Computed values

When substitutional Ag in C (space group Fd-3m) (charge -1, spin 1, about C3v symmetry, nucleus: C with 3 C at 1.47 to 1.50 Å and 1 Ag at 1.90 Å, 1.9 Å from the atom with the most spin, mean of 3 alike) is calculated with DD-PBE0 on HSE06 geometries, the isotropic HFCC for ¹³C is 25.0 MHz, the b(¹³C) (where A∥ = a + 2b) is 21.5 MHz and the Voronoi atomic spin population ρ is 0.346 electrons.
We ran DD-PBE0 on HSE06 geometries on a P dopant on a Si site complexed with a Sc dopant on a Si site in 4H-SiC (space group P6_3mc) (4H polytype, charge +1, spin 1/2, on the quasi-cubic site of Si and the quasi-cubic site of Si, about C1 symmetry, nucleus: C with 3 Si at 1.86 to 1.88 Å and 1 Sc at 2.15 Å, with the most spin) and found that its isotropic HFCC for ¹³C is 46.3 MHz, its b(¹³C) (where A∥ = a + 2b) is 45.6 MHz and its Voronoi atomic spin population ρ is 0.472 electrons.